Simulation summary

single-layer SnS2 stacked on polar single-layer CuGaP2Se6, √3×√3 SnS2 on the Cu side of the 1×1 polar layer, rotated 30°, polar layer strained to match and polarized toward the interface | rev-vdW-DF2 with spin-orbit coupling (remark: not checked against measurements) | valence-band offset ΔEv (SnS2 minus polar layer) -1.161 eV | EV − E_vac for SnS2 (E_vac taken beneath the polar layer) -6.978 eV | conduction-band offset (CBO) of SnS2 with respect to the polar layer -0.278 eV | E_CBM(SnS2) − E_vac(below the polar layer) -5.423 eV